DFT results

Compound	Symmetry	Method	Result
Cs4ScNp3S8	R-3m	r2SCAN+rVV10	modulus of the Np atomic spin moment with SO coupling 3.48 μ_B; total spin magnetic moment with spin-orbit coupling 11.62 μB per formula unit
ScHf2TiN4	P2/m	r2SCAN	modulus of the Ti atomic spin moment with SO coupling 0.33 μ_B
ZrFeIrGa	F-43m	r2SCAN	modulus of the Fe atomic spin moment with SO coupling 2.59 μ_B
Ba2YAmO6	Fm-3m	r2SCAN	modulus of the Am atomic spin moment with SO coupling 3.73 μ_B
USb2	P4/nmm	r2SCAN+rVV10	modulus of the U atomic spin moment with SO coupling 2.04 μ_B
Tl2CrUSe4	P2/m	r2SCAN+rVV10	modulus of the Cr atomic spin moment with SO coupling 3.35 μ_B; modulus of the U atomic spin moment with SO coupling 2.09 μ_B; total spin magnetic moment with spin-orbit coupling 5.81 μB per formula unit
K2HgMnCl6	P-1	r2SCAN+U+rVV10	modulus of the Mn atomic spin moment with SO coupling 4.45 μ_B
CmOI	P4/nmm	r2SCAN+rVV10	size of the spin moment μ_S per curium atom with spin-orbit interaction included 6.18 μ_B